Ga1 N1, rhenium incorporated on the gallium sublattice (ReGa), minimum-energy configuration at every charge state | DFT-HSE06 (remark: not checked against measurements) | lowest principal value of the elastic dipole (positive if it expands the crystal) (charge +1, Fermi level at the valence band top) 1.2 eV | middle principal value of the elastic dipole (positive if it expands the crystal) (charge +1, Fermi level at the valence band top) 6.5 eV | highest principal value of the elastic dipole (positive if it expands the crystal) (charge +1, Fermi level at the valence band top) 7.9 eV
bare copper(111), reaction SiH3(NSi2H6) → SiH2(NSi2H6)* + H*, A = 0.88 nm² per cell | RPBE//r2SCAN+rVV10 (remark: r2SCAN+rVV10 missed its lab check on barriers) | activation barrier (from the adsorbed state) 0.07 eV | transition-state energy (relative to the separated reactants) 1.11 eV
single Sb atom on free-standing monolayer 1H-MoSe₂ with a single Mo vacancy | rev-vdW-DF2 on r2SCAN+rVV10 geometries (remark: not checked against measurements; the top is a crossing of two electronic states; assumes that the spin changes freely; leaving the opening costs more) | barrier to pass through the sheet from its deepest site 2.34 eV
SiI₃OCH(CH₂N(CH₃)₂)(CH₃) on NiSi(111) with mixed Ni–Si termination | r2SCAN+rVV10//rev-vdW-DF2 (remark: the same calculation in rev-vdW-DF2 missed its lab check on binding energies) | harmonic free energy of adsorption at 10 Pa (200 °C) -0.35 eV | harmonic free energy of adsorption at 10 Pa (300 °C) -0.03 eV | harmonic free energy of adsorption at 10 Pa (400 °C) 0.29 eV
reaction Rh(acac)3* → Rh(CH3C(O)CHC(CH2)O)(acac)2* + H* on Rh(111) precovered with 5.1 H per nm², 1.57 nm² cell, acac: acetylacetonate | harmonic transition-state theory on RPBE//rev-vdW-DF2 (remark: any barrier to entering the layer is left out; may be too fast, as any rise to the separated fragments isn't counted) | log10 of the reaction probability per collision from the gas (300 °C, if the layer doesn't block it) -28.8
SiCl₃CH₃* on Si-terminated NbSi₂(101̄2) | r2SCAN+rVV10//rev-vdW-DF2 (remark: the same calculation in rev-vdW-DF2 missed its lab check) | adsorption energy (negative if bound) -0.43 eV | formation energy (against CH4(g), SiH4(g), HCl(g) and H2(g)) -2.92 eV
As1 Ga1, sodium incorporated on the gallium sublattice (NaGa), charge state -2, free-carrier scattering neglected | r2SCAN + T-matrix and Boltzmann transport (remark: this method missed its lab check on dopants that give free carriers; the defect's scattering is probably a little low) | lattice thermal conductivity at 300 K (1e17 defects/cm³) 42.4 W/(m K) | lattice thermal conductivity at 300 K (1e18 defects/cm³) 41.0 W/(m K) | lattice thermal conductivity at 300 K (1e19 defects/cm³) 34.0 W/(m K) | lattice thermal conductivity at 300 K (1e20 defects/cm³) 19.5 W/(m K) | lattice thermal conductivity at 300 K (1e21 defects/cm³) 7.05 W/(m K)
gas-phase reaction SiH3(OSiH3) → SiH2(OSiH3) + H | CCSD(T)//PBE0-D3(BJ) | bond dissociation enthalpy at 298 K 390.1 kJ/mol
interstitial H in a non-crystalline In-Ga-Zn mixed oxide (In:Ga:Zn = 1:3:2 by moles of metal), N = 168 atoms, sample 4 | HSE06 (relaxed in HSE06) (remark: a learned potential made the glass; not checked against measurements; the RPA puts such levels lower in energy) | transition level below conduction band (+1/-1, between each charge's most stable site, counting only the hydride at -1) -0.58 eV | transition level below conduction band (+1/-1, between each charge's most stable site) -0.19 eV
amorphous Al2SiO5, reaction Al-O + H2O → Al-OH + H-O of one molecule with one Al-O bond, at one 1.81 Å bond picked as typical, with the attacked Al bonded to 4 O, and the leaving O to 3 Al at angles of 110° and 115° to the bond, in the product | r2SCAN+rVV10 (remark: a learned potential made the glass; other bonds change too; the attacked bond doesn't fully break) | distance from the attacked Al to the leaving O 1.87 Å | distance from the attacked Al to the molecule's O 1.93 Å | distance from the molecule's O to the transferred H 2.54 Å | distance from the leaving O to the transferred H 0.98 Å
reaction Mo(N(CH3)2)3(NH2)* → Mo(N(CH3)2)3(NH)* + H* on Mo/N-terminated β-Mo2N(001) | r2SCAN+rVV10//rev-vdW-DF2 (remark: the same calculation in rev-vdW-DF2 missed its lab check) | activation barrier from the adsorbed reactant 0.93 eV
cubic AlP, antimony incorporated on the phosphorus sublattice (SbP) | DD-RSH-CAM (remark: not converged with the cell's size) | zero phonon line (electron capture at charge +1) 2.20 eV | relaxation energy (electron capture at charge +1) 0.30 eV | mean phonon energy (electron capture at charge +1) 44 meV | lower bound on the Huang Rhys factor (electron capture at charge +1) 6.8 | classical barrier to nonradiative capture (electron capture at charge +1) 3.01 eV | emission peak if radiative (electron capture at charge +1) 1.90 eV
Mo in Im3̄m, substitutional Ni on the Mo site at the maximum of the generalized stacking fault energy (GSFE) curve for 1/2[111̄] slip on the (112) plane | PBEsol on r2SCAN geometries (remark: not checked against measurements) | segregation energy (on the site nearest the fault plane, negative if bound) -0.897 eV
gas-phase ion-pair formation e⁻ + Zn(acac) → Zn⁺ + acac⁻ + e⁻, acac: acetylacetonato | ωB97M-V//ωB97X-D3(BJ) (remark: not checked against measurements) | thermochemical threshold energy at 0 K 8.35 eV
beta-Ga₂O₃, tungsten incorporated on the gallium sublattice (WGa), Ga site with O coordination number 6 and average bond distance 2.00 Å, supercell moment 0 μB for charge +3, 1 μB for charge +2 | HISS (remark: the host also self-traps holes; such barriers missed their lab check, and real ones can be far lower) | classical capture barrier from the configuration-coordinate curves (hole capture at charge +2) 0.32 eV | Marcus capture barrier (hole capture at charge +2) 0.26 eV
a-InGaZnO (In:Ga:Zn = 10:1:1), In atom (neighbours O at 2.12, 2.12, 2.14, 2.18 and 2.53 Å; H at 2.23 Å; nearest metal In at 3.37 Å; 2.23 Å from the defect) at interstitial H (charge 0; as H on metal; nearest metals Zn at 1.7 Å, In at 2.2 Å, In at 2.8 Å, In at 3.0 Å and Ga at 3.2 Å) | LAK on r2SCAN geometries (remark: a learned potential made the glass; the structure isn't a minimum in HSE06; the isotropic part lacks core polarization; this form is never the stable one in HSE06) | isotropic ¹¹⁵In hyperfine coupling -94.0 MHz | principal ¹¹⁵In hyperfine value (smallest in size) -81.0 MHz | principal ¹¹⁵In hyperfine value (middle in size) -99.0 MHz | principal ¹¹⁵In hyperfine value (largest in size) -103 MHz